[r2SCAN, initial state alone] Cs3BiO3 in P213, no. 198, element: Cs: mean initial-state Cs 3d5/2 core-level binding energy = 722.76 eV, range of initial-state Cs 3d5/2 binding energies across sites = 0.76 eV
[DFT-r2SCAN] La4Sc4PS10Cl in P1, no. 1: shear modulus G = 36 GPa, E-modulus = 93 GPa
[DFT-r2SCAN] cadmium niobate(101) surface in I-42d, no. 122: E_surf = 1.70 J m-2
[a learned potential, harmonic, on a structure that the potential relaxed and DFT didn't] GdZn3N16H32SeCl7 in Pm, no. 6: lowest zone-center optical phonon frequency (MLIP, imaginary shown as negative) = 47 cm⁻¹, highest Γ-point phonon frequency without LO-TO splitting (machine-learning potential) = 3512 cm⁻¹, lowest phonon frequency at cell-doubling wavevectors from a machine-learning potential (negative if imaginary) = 26 cm⁻¹, frequency of the most unstable phonon mode with a machine-learned interatomic potential (negative, or 0 if all modes are stable) = 0 cm⁻¹, upper limit of the phonon spectrum predicted by an ML potential = 3514 cm⁻¹, average phonon frequency from a machine-learning interatomic potential = 1166 cm⁻¹